crystal & symmetry & method & 300 K resistivity of 8-nm-wide square nanowires calculated with the r²SCAN functional [μΩ cm] \\
\hline
hexagonal Laves phase Mg2Ca & - & r2SCAN & 26.2 \\
hexagonal Sn3Ni2Li & No. 187 & r2SCAN & 18.8 \\
rhombohedral La2ON & No. 166 & r2SCAN & 36.4 \\
orthorhombic HgHf3B4 & No. 47 & r2SCAN & 47.9 \\
C15 Al2Ho & - & r2SCAN & 55.3 \\
SrRhSi & P4/nmm & r2SCAN & 30.7 \\
CaNi2B2N & I4/mmm & r2SCAN & 35.3 \\
CoPtO2 & R-3m & r2SCAN & 8.1 \\
tetragonal LaCl2 & No. 139 & r2SCAN & 37.6 \\